First-principles data

Ba2CaNb3O9 [Cmmm]
functional: DFT-LDA
density of states within about 0.4 eV of the Fermi level: 0.235 states/eV per atom

tetragonal VLi2Se2 [P-4m2, No. 115], P-4m2 configuration, 33% heteroatomic pairs
functional: r²SCAN
density of states within about 0.4 eV of the Fermi level: 0.346 states/eV per atom
spin polarisation near the Fermi level: 99.57 %
largest spin moment on one atom: 2.586 μB